DFT results

According to DFT-HSE06, Be on a lattice site (Be_Si) in elemental silicon-I (ground-state structure at each charge state q) (remark: the spin is unsure; a charge isn't stable at this strain) has a charge transition level ε(0/-1) relative to the VBM at +2% biaxial strain in the (001) plane, most favorable defect orientation of -0.062 eV and an ε(0/-1) − E_VBM for the lowest-energy orientation under [110] uniaxial stress at -1% strain of -0.005 eV.